Crystal, Case, Method, Remark, "Intersite spread in the chemical shift of the Zn 2p photoelectron binding energy (1σ, restricted to the 8 sites where that atom is Zn) [eV]"
amorphous InGaZnO4 of low density (5.24 g/cm³), nearest metal to an H on metal at an O vacancy holding one H (charge -1; with two electrons trapped on metals), LAK ΔSCF on r²SCAN geometries, not checked against measurements; a learned potential made the glass; some sites may ionize in a larger cell; most sites are probably less stable than at charge +1, 0.38
amorphous In-Ga-Zn oxide (In:Ga:Zn = 5:1:6), metal atom (of those within 4 Å) whose 1s level changes most at an O vacancy (charge +2), r²SCAN ΔSCF, not checked against measurements; a learned potential made the glass; some sites include a lasting rearrangement of the glass, 0.39